DFT results

Q: What does r²SCAN+rVV10 give for C9H9BN6O3 [P63/m]?
A: The Pugh ratio (K/G) is 3.37, the longitudinal acoustic velocity is 3.82 km s⁻¹, the transverse acoustic velocity is 1.76 km s⁻¹, the Debye sound velocity v_D is 1.98 km s⁻¹, the Debye temperature θ_D is 279 K and the minimum lattice thermal conductivity κ_min is 0.91 W/m-K.

Task: estimate the r²SCAN result for monoclinic IrCuZn [C2/m, No. 12] (remark: metallic, and in good metals electrons carry most of the heat).
Answer: Pugh ratio (K/G) 3.06, longitudinal acoustic velocity 4.54 km s⁻¹, transverse acoustic velocity 2.17 km s⁻¹, Debye sound velocity v_D 2.44 km s⁻¹, Debye temperature θ_D 308 K and minimum lattice thermal conductivity κ_min 0.89 W/m-K

Q: What does r²SCAN give for orthorhombic ScMg5Ga6 [Immm, No. 71] (remark: metallic, and in good metals electrons carry most of the heat)?
A: The Pugh ratio (K/G) is 1.91, the longitudinal acoustic velocity is 4.81 km s⁻¹, the transverse acoustic velocity is 2.67 km s⁻¹, the Debye sound velocity v_D is 2.98 km s⁻¹, the Debye temperature θ_D is 336 K and the minimum lattice thermal conductivity κ_min is 0.81 W/m-K.

Q: What does r²SCAN+rVV10 give for triclinic C12H19Ga [P-1, No. 2]?
A: The Pugh ratio (K/G) is 1.73, the longitudinal acoustic velocity is 3.63 km s⁻¹, the transverse acoustic velocity is 2.07 km s⁻¹, the Debye sound velocity v_D is 2.31 km s⁻¹, the Debye temperature θ_D is 334 K and the minimum lattice thermal conductivity κ_min is 1.0 W/m-K.

Task: estimate the r²SCAN result for ZrCoNiSn [F-43m] (remark: metallic, and in good metals electrons carry most of the heat).
Answer: Pugh ratio (K/G) 2.18, longitudinal acoustic velocity 5.27 km s⁻¹, transverse acoustic velocity 2.81 km s⁻¹, Debye sound velocity v_D 3.14 km s⁻¹, Debye temperature θ_D 375 K and minimum lattice thermal conductivity κ_min 0.97 W/m-K

Q: What does r²SCAN+rVV10 give for triclinic SrBi5O9 [P1, No. 1]?
A: The Pugh ratio (K/G) is 2.46, the longitudinal acoustic velocity is 3.20 km s⁻¹, the transverse acoustic velocity is 1.64 km s⁻¹, the Debye sound velocity v_D is 1.84 km s⁻¹, the Debye temperature θ_D is 213 K and the minimum lattice thermal conductivity κ_min is 0.54 W/m-K.

Q: What does r²SCAN give for orthorhombic SrNiPtAl5 [Imm2, No. 44] (remark: metallic, and in good metals electrons carry most of the heat)?
A: The Pugh ratio (K/G) is 1.54, the longitudinal acoustic velocity is 5.43 km s⁻¹, the transverse acoustic velocity is 3.20 km s⁻¹, the Debye sound velocity v_D is 3.55 km s⁻¹, the Debye temperature θ_D is 401 K and the minimum lattice thermal conductivity κ_min is 0.95 W/m-K.

Q: What does r²SCAN give for hexagonal NiGa [P6/mmm, No. 191] (remark: metallic, and in good metals electrons carry most of the heat)?
A: The Pugh ratio (K/G) is 1.79, the longitudinal acoustic velocity is 5.77 km s⁻¹, the transverse acoustic velocity is 3.26 km s⁻¹, the Debye sound velocity v_D is 3.63 km s⁻¹, the Debye temperature θ_D is 450 K and the minimum lattice thermal conductivity κ_min is 1.2 W/m-K.

Q: What does r²SCAN give for monoclinic ZnTiSiO5 [Cc, No. 9]?
A: The Pugh ratio (K/G) is 2.25, the longitudinal acoustic velocity is 7.36 km s⁻¹, the transverse acoustic velocity is 3.89 km s⁻¹, the Debye sound velocity v_D is 4.34 km s⁻¹, the Debye temperature θ_D is 569 K and the minimum lattice thermal conductivity κ_min is 1.6 W/m-K.

Task: estimate the r²SCAN result for ZrTi2Ga2 [P4/mbm] (remark: metallic, and in good metals electrons carry most of the heat).
Answer: Pugh ratio (K/G) 1.59, longitudinal acoustic velocity 5.79 km s⁻¹, transverse acoustic velocity 3.39 km s⁻¹, Debye sound velocity v_D 3.75 km s⁻¹, Debye temperature θ_D 431 K and minimum lattice thermal conductivity κ_min 1.0 W/m-K

Task: estimate the r²SCAN result for NiRhIrPd [P4mm] (remark: metallic, and in good metals electrons carry most of the heat).
Answer: Pugh ratio (K/G) 1.98, longitudinal acoustic velocity 5.35 km s⁻¹, transverse acoustic velocity 2.94 km s⁻¹, Debye sound velocity v_D 3.28 km s⁻¹, Debye temperature θ_D 411 K and minimum lattice thermal conductivity κ_min 1.1 W/m-K

Q: What does r²SCAN+rVV10 give for monoclinic C7H8KNO3 [P21/c, No. 14]?
A: The Pugh ratio (K/G) is 2.19, the longitudinal acoustic velocity is 4.03 km s⁻¹, the transverse acoustic velocity is 2.14 km s⁻¹, the Debye sound velocity v_D is 2.39 km s⁻¹, the Debye temperature θ_D is 333 K and the minimum lattice thermal conductivity κ_min is 1.0 W/m-K.

Task: estimate the r²SCAN result for tetragonal Y2Ni3IrGe4 [P-4m2, No. 115] (remark: metallic, and in good metals electrons carry most of the heat).
Answer: Pugh ratio (K/G) 2.30, longitudinal acoustic velocity 5.04 km s⁻¹, transverse acoustic velocity 2.65 km s⁻¹, Debye sound velocity v_D 2.96 km s⁻¹, Debye temperature θ_D 349 K and minimum lattice thermal conductivity κ_min 0.90 W/m-K

Q: What does r²SCAN give for Dy3CuGeS7 [P63]?
A: The Pugh ratio (K/G) is 2.03, the longitudinal acoustic velocity is 4.42 km s⁻¹, the transverse acoustic velocity is 2.41 km s⁻¹, the Debye sound velocity v_D is 2.69 km s⁻¹, the Debye temperature θ_D is 293 K and the minimum lattice thermal conductivity κ_min is 0.69 W/m-K.

Q: What does r²SCAN give for monoclinic Ni3Cu2Zn2 [C2/m, No. 12] (remark: metallic, and in good metals electrons carry most of the heat)?
A: The Pugh ratio (K/G) is 2.78, the longitudinal acoustic velocity is 5.26 km s⁻¹, the transverse acoustic velocity is 2.60 km s⁻¹, the Debye sound velocity v_D is 2.91 km s⁻¹, the Debye temperature θ_D is 385 K and the minimum lattice thermal conductivity κ_min is 1.1 W/m-K.

Q: What does r²SCAN give for orthorhombic Sr2Al3Si [Pmm2, No. 25] (remark: metallic, and in good metals electrons carry most of the heat)?
A: The Pugh ratio (K/G) is 1.23, the longitudinal acoustic velocity is 5.88 km s⁻¹, the transverse acoustic velocity is 3.67 km s⁻¹, the Debye sound velocity v_D is 4.04 km s⁻¹, the Debye temperature θ_D is 403 K and the minimum lattice thermal conductivity κ_min is 0.82 W/m-K.

Q: What does r²SCAN give for monoclinic GaSi3C3N [Pm, No. 6]?
A: The Pugh ratio (K/G) is 1.25, the longitudinal acoustic velocity is 10.6 km s⁻¹, the transverse acoustic velocity is 6.62 km s⁻¹, the Debye sound velocity v_D is 7.30 km s⁻¹, the Debye temperature θ_D is 991 K and the minimum lattice thermal conductivity κ_min is 2.8 W/m-K.

Task: estimate the r²SCAN result for tetragonal Ca5AuGa4 [P4/mmm, No. 123] (remark: metallic, and in good metals electrons carry most of the heat).
Answer: Pugh ratio (K/G) 1.57, longitudinal acoustic velocity 4.21 km s⁻¹, transverse acoustic velocity 2.47 km s⁻¹, Debye sound velocity v_D 2.74 km s⁻¹, Debye temperature θ_D 282 K and minimum lattice thermal conductivity κ_min 0.61 W/m-K

Task: estimate the r²SCAN+rVV10 result for monoclinic C10H16Cl4Se [C2/c, No. 15].
Answer: Pugh ratio (K/G) 1.77, longitudinal acoustic velocity 3.50 km s⁻¹, transverse acoustic velocity 1.99 km s⁻¹, Debye sound velocity v_D 2.21 km s⁻¹, Debye temperature θ_D 302 K and minimum lattice thermal conductivity κ_min 0.88 W/m-K

Task: estimate the r²SCAN result for orthorhombic Nb3VB7 [Cmcm, No. 63] (remark: metallic, and in good metals electrons carry most of the heat).
Answer: Pugh ratio (K/G) 1.32, longitudinal acoustic velocity 9.32 km s⁻¹, transverse acoustic velocity 5.72 km s⁻¹, Debye sound velocity v_D 6.32 km s⁻¹, Debye temperature θ_D 893 K and minimum lattice thermal conductivity κ_min 2.6 W/m-K

Q: What does r²SCAN give for rhombohedral ScZrS2 [R3m, No. 160] (remark: metallic, and in good metals electrons carry most of the heat)?
A: The Pugh ratio (K/G) is 1.94, the longitudinal acoustic velocity is 6.67 km s⁻¹, the transverse acoustic velocity is 3.68 km s⁻¹, the Debye sound velocity v_D is 4.10 km s⁻¹, the Debye temperature θ_D is 468 K and the minimum lattice thermal conductivity κ_min is 1.1 W/m-K.

Q: What does r²SCAN give for YZrNi2 [P21/m] (remark: metallic, and in good metals electrons carry most of the heat)?
A: The Pugh ratio (K/G) is 3.53, the longitudinal acoustic velocity is 4.64 km s⁻¹, the transverse acoustic velocity is 2.11 km s⁻¹, the Debye sound velocity v_D is 2.37 km s⁻¹, the Debye temperature θ_D is 269 K and the minimum lattice thermal conductivity κ_min is 0.71 W/m-K.

Task: estimate the r²SCAN result for Y12Fe6Ga [Im-3] (remark: metallic, and in good metals electrons carry most of the heat).
Answer: Pugh ratio (K/G) 1.99, longitudinal acoustic velocity 4.16 km s⁻¹, transverse acoustic velocity 2.28 km s⁻¹, Debye sound velocity v_D 2.54 km s⁻¹, Debye temperature θ_D 260 K and minimum lattice thermal conductivity κ_min 0.57 W/m-K

Q: What does r²SCAN+rVV10 give for trigonal Ba6N3HBr2 [P-3m1, No. 164]?
A: The Pugh ratio (K/G) is 2.02, the longitudinal acoustic velocity is 3.60 km s⁻¹, the transverse acoustic velocity is 1.96 km s⁻¹, the Debye sound velocity v_D is 2.19 km s⁻¹, the Debye temperature θ_D is 217 K and the minimum lattice thermal conductivity κ_min is 0.47 W/m-K.

Q: What does r²SCAN give for Ti5Ga3 [P63/mcm] (remark: metallic, and in good metals electrons carry most of the heat)?
A: The Pugh ratio (K/G) is 1.45, the longitudinal acoustic velocity is 6.53 km s⁻¹, the transverse acoustic velocity is 3.91 km s⁻¹, the Debye sound velocity v_D is 4.33 km s⁻¹, the Debye temperature θ_D is 506 K and the minimum lattice thermal conductivity κ_min is 1.2 W/m-K.

Task: estimate the r²SCAN result for CaLaRu6B4 [Pmmm] (remark: metallic, and in good metals electrons carry most of the heat).
Answer: Pugh ratio (K/G) 2.31, longitudinal acoustic velocity 6.30 km s⁻¹, transverse acoustic velocity 3.30 km s⁻¹, Debye sound velocity v_D 3.69 km s⁻¹, Debye temperature θ_D 464 K and minimum lattice thermal conductivity κ_min 1.3 W/m-K

Q: What does r²SCAN give for YCo4Sn2Ge4 [I-42m] (remark: metallic, and in good metals electrons carry most of the heat)?
A: The Pugh ratio (K/G) is 1.99, the longitudinal acoustic velocity is 5.30 km s⁻¹, the transverse acoustic velocity is 2.91 km s⁻¹, the Debye sound velocity v_D is 3.24 km s⁻¹, the Debye temperature θ_D is 381 K and the minimum lattice thermal conductivity κ_min is 0.96 W/m-K.

Q: What does r²SCAN give for orthorhombic Th2CoB10 [Pbam, No. 55] (remark: metallic, and in good metals electrons carry most of the heat)?
A: The Pugh ratio (K/G) is 1.25, the longitudinal acoustic velocity is 7.52 km s⁻¹, the transverse acoustic velocity is 4.68 km s⁻¹, the Debye sound velocity v_D is 5.15 km s⁻¹, the Debye temperature θ_D is 710 K and the minimum lattice thermal conductivity κ_min is 2.0 W/m-K.

Q: What does r²SCAN give for orthorhombic Sc3RuPd2Ge3 [Amm2, No. 38] (remark: metallic, and in good metals electrons carry most of the heat)?
A: The Pugh ratio (K/G) is 2.15, the longitudinal acoustic velocity is 5.57 km s⁻¹, the transverse acoustic velocity is 2.99 km s⁻¹, the Debye sound velocity v_D is 3.34 km s⁻¹, the Debye temperature θ_D is 388 K and the minimum lattice thermal conductivity κ_min is 0.98 W/m-K.

Q: What does r²SCAN+rVV10 give for tetragonal Ba2TeSe [P4/mmm, No. 123]?
A: The Pugh ratio (K/G) is 1.72, the longitudinal acoustic velocity is 3.56 km s⁻¹, the transverse acoustic velocity is 2.03 km s⁻¹, the Debye sound velocity v_D is 2.26 km s⁻¹, the Debye temperature θ_D is 197 K and the minimum lattice thermal conductivity κ_min is 0.36 W/m-K.

Q: What does r²SCAN+rVV10 give for tetragonal LaCu2Sb2O4Se2 [I4/mmm, No. 139] (remark: metallic, and in good metals electrons carry most of the heat)?
A: The Pugh ratio (K/G) is 1.86, the longitudinal acoustic velocity is 4.25 km s⁻¹, the transverse acoustic velocity is 2.38 km s⁻¹, the Debye sound velocity v_D is 2.65 km s⁻¹, the Debye temperature θ_D is 309 K and the minimum lattice thermal conductivity κ_min is 0.77 W/m-K.

Q: What does r²SCAN give for tetragonal Nb2Pd9Zn [P4/mmm, No. 123] (remark: metallic, and in good metals electrons carry most of the heat)?
A: The Pugh ratio (K/G) is 2.32, the longitudinal acoustic velocity is 5.26 km s⁻¹, the transverse acoustic velocity is 2.75 km s⁻¹, the Debye sound velocity v_D is 3.08 km s⁻¹, the Debye temperature θ_D is 371 K and the minimum lattice thermal conductivity κ_min is 0.98 W/m-K.